| Formula | Space group | Functional | Remark | Onset of direct absorption at 1 per μm [eV] | Calculated onset above band gap [eV] | Onset of direct absorption at 10 per μm [eV] | Direct absorption at 589 nm [per μm] | Efficiency of an ideal solar cell 0.5 μm thick by direct absorption [%] |
|---|---|---|---|---|---|---|---|---|
| Rb3GeF7 | #127 | r2SCAN shifted to the HSE06 gap | - | 7.29 | 0.29 | 9.57 | 0.00 | 0.0 |
| Sc(NH3)2Br3 | #2 | r2SCAN+rVV10 shifted to the HSE06 gap | - | 4.77 | 0.20 | 4.91 | 0.00 | 0.0 |
| AlVO3 | P-1 | r2SCAN+U shifted to the HSE06 gap | - | 3.01 | 0.11 | 3.21 | 0.00 | 4.2 |
| CaSn2Br6 | #12 | r2SCAN+rVV10 shifted to the HSE06 gap | - | 3.23 | 0.04 | 4.01 | 0.00 | 2.6 |
| Sr2ErBiO6 | #14 | r2SCAN shifted to the HSE06 gap | 4f levels left out | 4.14 | 0.35 | 4.35 | 0.00 | 0.0 |
| C6H18B10O2 | #2 | r2SCAN+rVV10 shifted to the HSE06 gap | - | 6.79 | 0.11 | 7.32 | 0.00 | 0.0 |
| RaCa2MgSi2O8 | P-3 | r2SCAN shifted to the HSE06 gap | - | 6.88 | 0.21 | 7.66 | 0.00 | 0.0 |
| t-BaSnF4 | - | r2SCAN+rVV10 shifted to the HSE06 gap | - | 4.51 | 0.11 | 4.53 | 0.00 | 0.0 |
| C24H24Cu2N6O12 | #2 | r2SCAN+rVV10 shifted to the HSE06 gap | - | 3.93 | 0.04 | 5.17 | 0.00 | 0.0 |
| KTbP2O7·2H2O | #14 | r2SCAN shifted to the HSE06 gap | 4f levels left out | 7.88 | 1.00 | 8.36 | 0.00 | 0.0 |
| Ca4MgSe5 | #166 | r2SCAN+rVV10 shifted to the HSE06 gap | - | 3.97 | 0.97 | 4.15 | 0.00 | 0.0 |
| BiCdS2Cl | #62 | r2SCAN shifted to the HSE06 gap | - | 3.03 | 0.24 | 3.35 | 0.00 | 4.2 |
| RbK2NpO5 | #71 | r2SCAN shifted to the HSE06 gap + spin-orbit coupling | - | 2.91 | 0.14 | 4.17 | 0.00 | 5.0 |
| C6H8AgIN2 | #2 | r2SCAN+rVV10 shifted to the HSE06 gap | - | 3.44 | 0.01 | 4.35 | 0.00 | 1.1 |
| Ba3MgSi2O8 | #147 | r2SCAN shifted to the HSE06 gap | - | 6.82 | 0.21 | 7.28 | 0.00 | 0.0 |
| ordered Ba0.25Sr0.75S | #65 | r2SCAN+rVV10 shifted to the HSE06 gap | - | 3.62 | 0.33 | 3.88 | 0.00 | 0.9 |
| K2Sr2TeO6 | #12 | r2SCAN shifted to the HSE06 gap | - | 4.74 | 0.74 | 5.26 | 0.00 | 0.0 |
| Y7ScO12 | #15 | r2SCAN shifted to the HSE06 gap | - | 5.59 | 0.05 | 6.34 | 0.00 | 0.0 |
| Ca2YRuO6 | Pc | r2SCAN shifted to the HSE06 gap | - | 2.95 | 0.06 | 3.15 | 0.00 | 4.9 |
| Ra3HgNb2O9 | #164 | r2SCAN shifted to the HSE06 gap | - | 4.51 | 0.24 | 4.66 | 0.00 | 0.0 |
| hurlbutite (CaBe2(PO4)2) | - | r2SCAN shifted to the HSE06 gap | - | 8.73 | 0.85 | 9.17 | 0.00 | 0.0 |
| C22H16N2O | #1 | r2SCAN+rVV10 shifted to the HSE06 gap | - | 3.51 | 0.02 | 4.03 | 0.00 | 1.1 |
| C4H6ClLiO6 | #2 | r2SCAN+rVV10 shifted to the HSE06 gap | - | 7.15 | 0.07 | 7.63 | 0.00 | 0.0 |
| Tl2PbBr2F2 | I4/mmm | r2SCAN+rVV10 shifted to the HSE06 gap | - | 3.77 | 0.36 | 3.82 | 0.00 | 0.3 |